Computed values

Ni3Si [Pm-3m], P trapped at a vacancy of Ni
functional: RPBE on rescaled r2SCAN geometries
remark: not checked against measurements; the small cell strains the interstitial, raising its energy
log10 of the vacancy concentration per host atom required to trap 50% of the P at 100 °C: -47.3
log10 of the vacancy concentration per host atom required to trap 50% of the P at 400 °C: -26.5
log10 of the vacancy concentration per host atom required to trap 50% of the P at 800 °C: -16.8

Mo3Si [Pm-3n, cubic], one P atom captured by the Si monovacancy
functional: PBEsol on rescaled r2SCAN geometries
remark: not checked against measurements
log10 of the vacancy concentration per host atom required to trap 50% of the P at 100 °C: -116.5
log10 of the vacancy concentration per host atom required to trap 50% of the P at 400 °C: -64.5
log10 of the vacancy concentration per host atom required to trap 50% of the P at 800 °C: -40.3

Ni2Al3 [P-3m1], P trapped at a vacancy of Ni
functional: PBEsol on rescaled r2SCAN geometries
remark: not checked against measurements
log10 of the vacancy concentration per host atom required to trap 50% of the P at 100 °C: -11.7
log10 of the vacancy concentration per host atom required to trap 50% of the P at 400 °C: -6.7
log10 of the vacancy concentration per host atom required to trap 50% of the P at 800 °C: -4.3

TiSi [Pnma, orthorhombic], one P atom captured by the Ti monovacancy
functional: RPBE on rescaled r2SCAN geometries
remark: not checked against measurements
log10 of the vacancy concentration per host atom required to trap 50% of the P at 100 °C: -35.9
log10 of the vacancy concentration per host atom required to trap 50% of the P at 400 °C: -20.1
log10 of the vacancy concentration per host atom required to trap 50% of the P at 800 °C: -12.7

TiSi2 [Cmcm, orthorhombic], one P atom captured by the Ti monovacancy
functional: r2SCAN+rVV10 on rescaled r2SCAN geometries
remark: not checked against measurements; the lowest interstitial has a host atom off its site, which may take a high barrier to reach; in the undisturbed crystal it would dissolve less, bind to vacancies more strongly and perhaps move faster
log10 of the vacancy concentration per host atom required to trap 50% of the P at 100 °C: -39.1
log10 of the vacancy concentration per host atom required to trap 50% of the P at 400 °C: -21.7
log10 of the vacancy concentration per host atom required to trap 50% of the P at 800 °C: -13.6

RhSi [Pnma], P trapped at a vacancy of Rh
functional: PBEsol on rescaled r2SCAN geometries
remark: not checked against measurements; the lowest interstitial has a host atom off its site, which may take a high barrier to reach; in the undisturbed crystal it would dissolve less, bind to vacancies more strongly and perhaps move faster
log10 of the vacancy concentration per host atom required to trap 50% of the P at 100 °C: -36.4
log10 of the vacancy concentration per host atom required to trap 50% of the P at 400 °C: -20.2
log10 of the vacancy concentration per host atom required to trap 50% of the P at 800 °C: -12.7

CoSi [P2_13, cubic], one P atom captured by the Si monovacancy
functional: r²SCAN
remark: not checked against measurements
log10 of the vacancy concentration per host atom required to trap 50% of the P at 100 °C: -110.0
log10 of the vacancy concentration per host atom required to trap 50% of the P at 400 °C: -61.0
log10 of the vacancy concentration per host atom required to trap 50% of the P at 800 °C: -38.3

NbAl3 [I4/mmm, tetragonal], one P atom captured by the Al monovacancy, minimum-energy site among the crystallographically distinct Al positions
functional: r2SCAN+rVV10 on rescaled r2SCAN geometries
remark: not checked against measurements; includes the vacancy's move to another kind of site
log10 of the vacancy concentration per host atom required to trap 50% of the P at 100 °C: -81.1
log10 of the vacancy concentration per host atom required to trap 50% of the P at 400 °C: -45.2
log10 of the vacancy concentration per host atom required to trap 50% of the P at 800 °C: -28.6